Simulation summary

bare NiSi(010), in the setting Pnma, whose b is the shortest axis, reaction MoO2Cl2 → MoO2Cl* + Cl*, 1.13 nm² cell / rev-vdW-DF2//r²SCAN+rVV10 (remark: r2SCAN+rVV10 missed its lab check on barriers; a higher saddle may lie on the way; its electronic state is in doubt; the path was followed in a higher electronic state; the saddle may be that of another motion; the slab has a lower form) / transition-state energy relative to the separated reactants: -1.76 eV
amorphous HfO$_2$ with 6.7×10¹⁴ OH/cm², reaction [C8H17O3P]* + HfCl4 → Cl* + [C8H17O3P]HfCl3* at a full inhibitor layer of octylphosphonic acid (bound by OctPO3H2 + OH* → PC8H17O3* + H* + H2O; 5.0 per nm²), surface cell area 1.19 nm² / rev-vdW-DF2//r²SCAN+rVV10 (remark: not checked against measurements; one patch of a glass that a learned potential made; the reference layer relaxed to a lower form; the top may be a constrained point on the way into the layer) / transition-state energy relative to the separated reactants: 1.77 eV / E$_{TS}$ − E$_{IS}$, with the adsorbed state as initial state (IS): 2.09 eV
bare Cu(111), reaction [C4H10O3Si]H* + RuO4 → [C4H10O3Si]ORuO2(OH)* at a full inhibitor layer of butyltrihydroxysilane (bound by Si(nBu)(OH)3 → SiC4H11O3* + ½ H2; 5.4 per nm²), 1.48 nm² cell / rev-vdW-DF2//r²SCAN+rVV10 (remark: not checked against measurements; the reference layer relaxed to a lower form) / transition-state energy relative to the separated reactants: 0.91 eV / E$_{TS}$ − E$_{IS}$, with the adsorbed state as initial state (IS): 1.28 eV / energy of the adsorbed products relative to the separated reactants: -0.60 eV
bare Mo(110), reaction C8H18O3P* + H2 → OctPO3H2 + H* at a full inhibitor layer of octylphosphonic acid (bound by OctPO3H2 → PC8H18O3* + ½ H2; 5.9 per nm²), 1.54 nm² cell / RPBE//r²SCAN+rVV10 (remark: r2SCAN+rVV10 missed its lab check on layers' densities and losses) / transition-state energy relative to the separated reactants: 1.44 eV / energy of the adsorbed products relative to the separated reactants: 1.42 eV / reaction energy including product desorption, relative to the separated reactants, with the surface annealed: -4.42 eV
amorphous SiO$_2$ with 4.1×10¹⁴ OH/cm², reaction O-H* + Ir(acac)3 → O-Ir(acac)2* + Hacac (Ir(acac)3 = tris(acetylacetonato)iridium) at a full inhibitor layer of (dimethylamino)trimethylsilane (bound by SiMe3(NMe2) + H* → SiC3H9* + C2H7N; 2.8 per nm²), less one molecule per cell,, surface cell area 1.45 nm² / ωB97M-V//r²SCAN+rVV10 (remark: not checked against measurements; from a constrained structure, not a true saddle; one patch of a glass that a learned potential made; the slab has a lower form; the top may be a constrained point on the way into the layer) / transition-state energy relative to the separated reactants: 0.25 eV
amorphous Al$_2$O$_3$ with 7.2×10¹⁴ OH/cm², reaction O-H* + MoO2Cl2 → O-MoO2Cl* + HCl at a full inhibitor layer of trimethoxy(phenyl)silane (bound by SiPh(OMe)3 + H* → SiC8H11O2* + CH4O; 1.8 per nm²), surface cell area 1.11 nm² / ωB97M-V//r²SCAN+rVV10 (remark: not checked against measurements; one patch of a glass that a learned potential made; the slab has a lower form) / transition-state energy relative to the separated reactants: -0.11 eV / E$_{TS}$ − E$_{IS}$, with the adsorbed state as initial state (IS): 0.77 eV / energy of the adsorbed products relative to the separated reactants: -0.21 eV / ΔE, separated reactants → separated products: -0.56 eV
bare TiN(100) surface, reaction [C6H5N]H* + AlHMe2 → [C6H5N]AlHMe* + CH4 (AlHMe2 = hydridodimethylaluminium) at a full inhibitor layer of aniline (bound by aniline → C6H6N* + ½ H2; 4.5 per nm²), surface cell area 1.78 nm² / rev-vdW-DF2//r²SCAN+rVV10 (remark: not checked against measurements; the top may be a constrained point on the way into the layer) / transition-state energy relative to the separated reactants: 0.69 eV
bare Pt(111), reaction MoO2Cl2 → MoO2Cl* + Cl* at a full inhibitor layer of butylphosphonic acid (bound by BuPO3H2 → PC4H10O3* + ½ H2; 4.8 per nm²), less one molecule per cell,, 1.67 nm² cell / optB88-vdW//r²SCAN+rVV10 (remark: not checked against measurements; an unconfirmed saddle; the reference layer relaxed to a lower form) / transition-state energy relative to the separated reactants: -1.00 eV / E$_{TS}$ − E$_{IS}$, with the adsorbed state as initial state (IS): 0.84 eV / E$_{TS}$(inhibited) − E$_{TS}$(uninhibited), each at its best site: 0.11 eV
clean (110) facet of W, reaction [C4H9S]* + HfCp2Me2 → Me* + [C4H9S]Hf(C5H5)2Me (HfCp2Me2 = bis(cyclopentadienyl)dimethylhafnium) at a full inhibitor layer of butanethiol (bound by BuSH → C4H9S* + ½ H2; 6.1 per nm²), surface cell area 1.48 nm² / r²SCAN+rVV10 (remark: not checked against measurements; from a constrained structure, not a true saddle) / transition-state energy relative to the separated reactants: 7.88 eV / E$_{TS}$ − E$_{IS}$, with the adsorbed state as initial state (IS): 8.32 eV
disordered RuO$_2$ on Ru(0001) with an OH density of 3.8 nm⁻² (ruthenium native-oxide model), reaction O-H* + Ru(tmm)(CO)3 → O-Ru(CO)3(tmm·H)* (Ru(tmm)(CO)3 = tricarbonyl(trimethylenemethane)ruthenium) at a full inhibitor layer of bis(dimethylamino)dimethylsilane (bound by SiMe2(NMe2)2 + H* → SiC4H12N* + C2H7N; 1.9 per nm²), surface cell area 1.57 nm² / r²SCAN+rVV10 (remark: not checked against measurements; from a constrained structure, not a true saddle; one patch of a glass that a learned potential made; the true top may be higher) / transition-state energy relative to the separated reactants: 0.88 eV / E$_{TS}$(inhibited) − E$_{TS}$(uninhibited), each at its best site: 0.97 eV
hydroxylated monoclinic ZrO$_2$($\bar{1}$11) with 4.5 bridging OH nm⁻², reaction O-H* + HfCl4 → O-HfCl3* + HCl at a full inhibitor layer of acetic acid (bound by AcOH + OH* → C2H3O2* + H2O; 4.5 per nm²), less one molecule per cell,, surface cell area 1.33 nm² / rev-vdW-DF2//r²SCAN+rVV10 (remark: not checked against measurements) / transition-state energy relative to the separated reactants: -1.17 eV / E$_{TS}$ − E$_{IS}$, with the adsorbed state as initial state (IS): 0.68 eV / E$_{TS}$(inhibited) − E$_{TS}$(uninhibited), each at its best site: 0.78 eV / energy of the adsorbed products relative to the separated reactants: -1.31 eV / ΔE, separated reactants → separated products: -0.73 eV
bare Ru(0001), reaction Hf(MeCp)2Me2 → C14H19Hf* + H* (by C-H scission; Hf(MeCp)2Me2 = dimethylbis(methylcyclopentadienyl)hafnium) at a full inhibitor layer of butanethiol (bound by BuSH → C4H9S* + ½ H2; 5.7 per nm²), less one molecule per cell,, 1.57 nm² cell / optB88-vdW//r²SCAN+rVV10 (remark: not checked against measurements) / transition-state energy relative to the separated reactants: 1.24 eV / E$_{TS}$ − E$_{IS}$, with the adsorbed state as initial state (IS): 2.18 eV / E$_{TS}$(inhibited) − E$_{TS}$(uninhibited), each at its best site: 2.91 eV / energy of the adsorbed products relative to the separated reactants: 0.52 eV
amorphous Si$_3$N$_4$ film surface with NH$_2$ and NH site densities of 4.3 and 4.3 nm⁻², respectively, reaction [C8H17O3P]H* + HfCl4 → [C8H17O3P]HfCl3* + HCl at a full inhibitor layer of octylphosphonic acid (bound by OctPO3H2 + NH2* → PC8H18O3* + NH3; 4.3 per nm²), surface cell area 1.16 nm² / HSE06-D3(BJ)//r²SCAN+rVV10 (remark: not checked against measurements; from a constrained structure, not a true saddle; its edge-sharing tetrahedra may be unusually reactive; one patch of a glass that a learned potential made; the slab has a lower form; the top may be a constrained point on the way into the layer) / transition-state energy relative to the separated reactants: 1.06 eV
a-WO$_3$ with 4.1 OH/nm² (W native oxide model), reaction O-[C6H11]* + Ru(EtCp)2 → O-Ru(EtCp)* + [C6H11]EtCp (Ru(EtCp)2 = bis(ethylcyclopentadienyl)ruthenium) at a full inhibitor layer of 3-hexyne (bound by hexyne + H* → C6H11*; 2.7 per nm²), less one molecule per cell,, surface cell area 1.46 nm² / optB88-vdW//r²SCAN+rVV10 (remark: not checked against measurements; from a constrained structure, not a true saddle; one patch of a glass that a learned potential made) / transition-state energy relative to the separated reactants: 3.89 eV / E$_{TS}$ − E$_{IS}$, with the adsorbed state as initial state (IS): 5.14 eV
amorphous MoO3 with 4.1 OH per nm² (a model of molybdenum's native oxide), carrying the product of Mo(cht)(CO)3 → Mo(cht)(CO)2* + CO, reaction Mo(cht)(CO)2* + H2 → MoH(cht)(CO)2* + H* (with that H on an atom that held the fragment), 1.46 nm² cell / r²SCAN+rVV10 (remark: not checked against measurements; a higher saddle may lie on the way; a lower path may exist; a spin crossing wasn't calculated; one patch of a glass that a learned potential made; the precursor's own reaction is doubtful; the reference surface relaxed to a lower form; the surface rearranged as it relaxed) / transition-state energy relative to the separated reactants: 1.64 eV